Simulation summary

non-crystalline In-Zn oxide of metal composition In:Zn = 1:3, O atom (bonded to 4 Zn; 2.69 Å from the defect) at an O vacancy holding one H (charge +1; as H on metal; the missing O was bonded to 1 In and 3 Zn; nearest metals Zn at 1.7 Å, In at 2.1 Å, Zn at 2.2 Å, Zn at 2.5 Å and Zn at 3.1 Å) by DFT-r2SCAN (remark: not checked against measurements; a learned potential made the glass; without the cell's charged background, about 0.2 eV higher per unit of positive charge; with the core hole its sign may differ) => O 1s binding energy shift in the initial-state approximation, relative to the O mean in the pristine film 0.01 eV, O 1s binding energy shift without final-state effects, relative to the same atom in the absence of the defect -0.09 eV
amorphous InGaZnO_x (In/Ga/Zn molar ratio 1/1/4), O atom (bonded to 1 In, 1 Ga and 2 Zn; 2.89 Å from the defect) at an O vacancy (charge +2; the missing O was bonded to 1 In, 1 Ga and 1 Zn; nearest metals In at 2.3 Å, Zn at 2.5 Å, Ga at 2.7 Å, In at 3.4 Å and In at 3.5 Å) by DFT-r2SCAN (remark: not checked against measurements; a learned potential made the glass; without the cell's charged background, about 0.2 eV higher per unit of positive charge; with the core hole its sign may differ) => O 1s binding energy shift in the initial-state approximation, relative to the O mean in the pristine film 0.26 eV, O 1s binding energy shift without final-state effects, relative to the same atom in the absence of the defect 0.42 eV
non-crystalline In-Zn oxide of metal composition In:Zn = 1:1, O atom (bonded to 2 In and 2 Zn; 2.92 Å from the defect) at an O vacancy (charge +2; the missing O was bonded to 3 In and 1 Zn; nearest metals Zn at 2.1 Å, In at 2.4 Å, In at 2.6 Å, In at 2.7 Å and Zn at 2.8 Å) by DFT-r2SCAN (remark: not checked against measurements; a learned potential made the glass; without the cell's charged background, about 0.2 eV higher per unit of positive charge; with the core hole its sign may differ) => O 1s binding energy shift in the initial-state approximation, relative to the O mean in the pristine film -0.15 eV, O 1s binding energy shift without final-state effects, relative to the same atom in the absence of the defect 0.12 eV
amorphous InGaZnO_x (In/Ga/Zn molar ratio 5/1/6), O atom (bonded to 2 In and 2 Zn; 3.60 Å from the defect) at interstitial H (charge +1; as a hydroxyl; nearest metals Zn at 2.2 Å, Zn at 2.5 Å, In at 2.6 Å, In at 2.7 Å and Ga at 2.9 Å) by DFT-r2SCAN (remark: not checked against measurements; a learned potential made the glass; without the cell's charged background, about 0.2 eV higher per unit of positive charge; with the core hole its sign may differ) => O 1s binding energy shift in the initial-state approximation, relative to the O mean in the pristine film 0.11 eV, O 1s binding energy shift without final-state effects, relative to the same atom in the absence of the defect 0.26 eV